Task: estimate the HSE06 on r²SCAN geometries result for an H atom (neighbours Zn at 1.67 Å (which has 4 O), Zn at 1.79 Å (4 O), Zn at 2.04 Å (4 O); nearest O at 2.36 and 2.39 Å) at an O vacancy with one H 4.2 Å away (charge -1; as H on metal; the missing O was bonded to 1 In and 3 Zn; the metals nearest to the vacant site are Ga at 1.5 Å, In at 1.8 Å, Zn at 2.5 Å, Zn at 2.6 Å and Zn at 3.3 Å) in amorphous oxide with a metal composition of In:Ga:Zn = 1:1:4 (remark: such values missed their lab check, which had only other elements; a learned potential made the glass; metals trap two of the electrons, and in HSE06 such forms are almost never as stable as charge +1).
Answer: quadrupolar coupling C_Q(²H) 0.054 MHz and EFG asymmetry parameter η 0.38

Task: estimate the r2SCAN result for an H atom (neighbours In at 1.81 Å (which has 4 O), In at 2.19 Å (5 O); nearest O at 2.65 and 2.65 Å) at an O vacancy holding one H (charge -1; as H on metal; the missing O was bonded to 3 In and 1 Ga; nearest metals In at 2.2 Å, In at 2.6 Å, Ga at 2.7 Å, In at 2.8 Å and In at 3.3 Å) in amorphous In-Ga-Zn oxide (In:Ga:Zn = 5:1:6) (remark: such values missed their lab check, which had only other elements; a learned potential made the glass; it may ionize in a larger cell; metals trap two of the electrons, and in HSE06 such forms are almost never as stable as charge +1).
Answer: quadrupolar coupling C_Q(²H) 0.045 MHz and EFG asymmetry parameter η 0.40